compound & symmetry & functional & remark & mh* (harmonic average over directions) [m_0] \\
\hline
monoclinic InGa3V4O16 & C2, #5 & mBJ & doubtful & 1.692 \\
orthorhombic AgAlSe2 & Pna2_1, #33 & r²SCAN & - & 0.556 \\